## KHSO5·H2O (C2/c, #15)
r2SCAN+rVV10 results
K0: 26 GPa

## YIn2Bi (P4/mmm, #123)
r2SCAN+rVV10 results
K0: 59 GPa

## ThCr2Si2 (I4/mmm, #139)
DFT-r2SCAN results
K0: 116 GPa

## CrRh6Ir (P4/mmm, #123)
DFT-r2SCAN results
K0: 268 GPa